Computed values

gas-phase reaction Hf(CH3)2Cp2 + cyclo[NHSiH2NHSiH2] → Hf(NHSiH2NHSiH2CH3)(CH3)Cp2, second reactant: a molecular model of a silazane ring of two Si; surface modeled: silicon nitride
functional: ωB97M-V//ωB97X-D3(BJ)
Eckart tunneling coefficient of the highest-lying transition state at 100 °C: 1
Eckart tunneling coefficient of the highest-lying transition state at 200 °C: 1
Eckart tunneling coefficient of the highest-lying transition state at 300 °C: 1
Eckart tunneling coefficient of the highest-lying transition state at 400 °C: 1

protonolysis reaction SiHCl₃(g) + N₂H₄(g) → SiHCl₂NHNH₂(g) + HCl(g)
functional: ωB97M-V//ωB97X-D3(BJ)
Eckart tunneling coefficient of the highest-lying transition state at 100 °C: 1
Eckart tunneling coefficient of the highest-lying transition state at 200 °C: 1
Eckart tunneling coefficient of the highest-lying transition state at 300 °C: 1
Eckart tunneling coefficient of the highest-lying transition state at 400 °C: 1

gas-phase reaction Ru(tmm)(CO)2 + Si(OH)3(Si(OH)3) → Ru(Si(OH)3)2(tmm)(CO)2, second reactant: a molecular model of an oxygen vacancy, which is an Si-Si bond; surface modeled: silica; tmm: trimethylenemethane
functional: ωB97M-V//ωB97X-D3(BJ)
Eckart tunneling coefficient of the highest-lying transition state at 100 °C: 1
Eckart tunneling coefficient of the highest-lying transition state at 200 °C: 1
Eckart tunneling coefficient of the highest-lying transition state at 300 °C: 1
Eckart tunneling coefficient of the highest-lying transition state at 400 °C: 1

the gas-phase reaction CH3CH2OH + Si(NH2)(OSiH3)3 → NH3 + Si(OSiH3)3(OCH2CH3), second reactant: a molecular model of an amino group on oxide; surface modeled: silicon oxynitride
functional: ωB97M-V//ωB97X-D3(BJ)
Eckart tunneling coefficient of the highest-lying transition state at 100 °C: 2.7
Eckart tunneling coefficient of the highest-lying transition state at 200 °C: 1.8
Eckart tunneling coefficient of the highest-lying transition state at 300 °C: 1.5
Eckart tunneling coefficient of the highest-lying transition state at 400 °C: 1.3

gas-phase abstraction from ZrF₄ by SiH₃ to form ZrF₃ and SiH₃F
functional: ωB97M-V//ωB97X-D3(BJ)
Eckart tunneling coefficient of the highest-lying transition state at 100 °C: 1
Eckart tunneling coefficient of the highest-lying transition state at 200 °C: 1
Eckart tunneling coefficient of the highest-lying transition state at 300 °C: 1
Eckart tunneling coefficient of the highest-lying transition state at 400 °C: 1

the gas-phase abstraction Ru(cymene)(chd) + OH → Ru(cyclo[C(C(CH3)2)CHCHC(CH3)CHCH])(chd) + H2O, chd: 1,3-cyclohexadiene, cymene: p-cymene
functional: ωB97M-V//ωB97X-D3(BJ)
Eckart tunneling coefficient of the highest-lying transition state at 100 °C: 1
Eckart tunneling coefficient of the highest-lying transition state at 200 °C: 1
Eckart tunneling coefficient of the highest-lying transition state at 300 °C: 1
Eckart tunneling coefficient of the highest-lying transition state at 400 °C: 1

the gas-phase ligand exchange Ta((CH3)3CN)(N(CH3)2)3 + AlH3 → TaH((CH3)3CN)(N(CH3)2)2 + AlH2(N(CH3)2)
functional: ωB97M-V//ωB97X-D3(BJ)
Eckart tunneling coefficient of the highest-lying transition state at 100 °C: 1
Eckart tunneling coefficient of the highest-lying transition state at 200 °C: 1
Eckart tunneling coefficient of the highest-lying transition state at 300 °C: 1
Eckart tunneling coefficient of the highest-lying transition state at 400 °C: 1

gas-phase abstraction Ir(MeCp)(chd) + H → Ir(cyclo[CH2CHCHCHCHCH])(MeCp) + H2, chd: 1,3-cyclohexadiene
functional: ωB97M-V//ωB97X-D3(BJ)
Eckart tunneling coefficient of the highest-lying transition state at 100 °C: 2.6
Eckart tunneling coefficient of the highest-lying transition state at 200 °C: 1.8
Eckart tunneling coefficient of the highest-lying transition state at 300 °C: 1.5
Eckart tunneling coefficient of the highest-lying transition state at 400 °C: 1.4

gas-phase ligand exchange Ru(dmpd)2 + Al(CH3)3 → Ru(dmpd)(CH3) + Al(dmpd)(CH3)2, dmpd: 2,4-dimethylpentadienyl
functional: ωB97M-V//ωB97X-D3(BJ)
Eckart tunneling coefficient of the highest-lying transition state at 100 °C: 1
Eckart tunneling coefficient of the highest-lying transition state at 200 °C: 1
Eckart tunneling coefficient of the highest-lying transition state at 300 °C: 1
Eckart tunneling coefficient of the highest-lying transition state at 400 °C: 1

the gas-phase oxidative addition PtCl2(CO) + SiH4 → PtH(SiH3)Cl2(CO)
functional: ωB97M-V//ωB97X-D3(BJ)
Eckart tunneling coefficient of the highest-lying transition state at 100 °C: 1
Eckart tunneling coefficient of the highest-lying transition state at 200 °C: 1
Eckart tunneling coefficient of the highest-lying transition state at 300 °C: 1
Eckart tunneling coefficient of the highest-lying transition state at 400 °C: 1

vapor-phase conversion of TiCl₄ to Ti(N(CH₃)₂)Cl₃ by protonolysis with HN(CH₃)₂ (byproduct HCl)
functional: ωB97M-V//ωB97X-D3(BJ)
Eckart tunneling coefficient of the highest-lying transition state at 100 °C: 1.2
Eckart tunneling coefficient of the highest-lying transition state at 200 °C: 1.1
Eckart tunneling coefficient of the highest-lying transition state at 300 °C: 1.1
Eckart tunneling coefficient of the highest-lying transition state at 400 °C: 1.1

gas-phase abstraction Si(CH3)3(N(CH3)2) + CH3 → Si(CH3)3(N(CH2)(CH3)) + CH4
functional: ωB97M-V//ωB97X-D3(BJ)
Eckart tunneling coefficient of the highest-lying transition state at 100 °C: 4.5
Eckart tunneling coefficient of the highest-lying transition state at 200 °C: 2.5
Eckart tunneling coefficient of the highest-lying transition state at 300 °C: 1.8
Eckart tunneling coefficient of the highest-lying transition state at 400 °C: 1.6

vapor-phase conversion of MoCl₄ to Mo(N(CH₃)₂)Cl₃ by protonolysis with HN(CH₃)₂ (byproduct HCl)
functional: ωB97M-V//ωB97X-D3(BJ)
Eckart tunneling coefficient of the highest-lying transition state at 100 °C: 1
Eckart tunneling coefficient of the highest-lying transition state at 200 °C: 1
Eckart tunneling coefficient of the highest-lying transition state at 300 °C: 1
Eckart tunneling coefficient of the highest-lying transition state at 400 °C: 1

gas-phase silylation reaction SiH(CH₃)₃ + Si₂H₆ → CH₃SiH(CH₃)SiH₃ + SiH₃CH₃
functional: ωB97M-V//ωB97X-D3(BJ)
Eckart tunneling coefficient of the highest-lying transition state at 100 °C: 1.1
Eckart tunneling coefficient of the highest-lying transition state at 200 °C: 1.1
Eckart tunneling coefficient of the highest-lying transition state at 300 °C: 1
Eckart tunneling coefficient of the highest-lying transition state at 400 °C: 1

gas-phase reaction MoCl5 + B(OH)(OSiH3)2 → Mo(OB(OSiH3)2)Cl4 + HCl, second reactant: a molecular model of boron's hydroxyl; surface modeled: silica
functional: ωB97M-V//ωB97X-D3(BJ)
Eckart tunneling coefficient of the highest-lying transition state at 100 °C: 1.6
Eckart tunneling coefficient of the highest-lying transition state at 200 °C: 1.3
Eckart tunneling coefficient of the highest-lying transition state at 300 °C: 1.2
Eckart tunneling coefficient of the highest-lying transition state at 400 °C: 1.2

gas-phase abstraction from MoO₂Br₂ by SiCl₃ to form MoO₂Br and SiBrCl₃
functional: ωB97M-V//ωB97X-D3(BJ)
Eckart tunneling coefficient of the highest-lying transition state at 100 °C: 1
Eckart tunneling coefficient of the highest-lying transition state at 200 °C: 1
Eckart tunneling coefficient of the highest-lying transition state at 300 °C: 1
Eckart tunneling coefficient of the highest-lying transition state at 400 °C: 1